InGaZnO4 (amorphous, quench rate = 270 K/ps), Zn atom (bonded to 4 O at 1.88 to 2.17 Å), defect-free, melt-quenched sample 1; DFT (r2SCAN) (remark: such values missed their lab check; a learned potential made the glass; the sign means little, as η is near 1); QCC C_Q for Zn-67 38.9 MHz; EFG tensor asymmetry 0.92